DFT results

Q: What does r²SCAN with semicore states give for a Zn atom (bonded to 4 O at 1.91 to 2.13 Å) in amorphous InGaZnO₄ generated with a cooling rate of 270 K/ps (pristine, quenched model 8) (remark: such values missed their lab check; a learned potential made the glass; the sign means little, as η is near 1)?
A: The ⁶⁷Zn quadrupole coupling constant (C_Q) is 26.6 MHz.